We ran LDA on Ti13Mn5Cu6O4 (R-3m) (compare: mixture) and found that its volume in LDA is 11.70 Å³ per atom, its formation energy in LDA is -0.995 eV per atom and its largest moment on an atom in LDA is 0.00 μB.
We ran LDA on Be3Ni2B (P63/mmc, No. 194) (compare: mixture) and found that its volume in LDA is 7.48 Å³ per atom and its formation energy in LDA is -0.340 eV per atom.